DFT results

We ran r2SCAN on the Ni-In-Sn compound Ni$_{3}$InSn$_{2}$ [P6/mmm] and found that its frequency of the lowest Γ-point optical mode (negative values denote imaginary frequencies) is 86.18 cm-1.
When NbAu [P4/nmm] is calculated with PBEsol, the frequency of the lowest Γ-point optical mode (negative values denote imaginary frequencies) is 53.86 cm-1.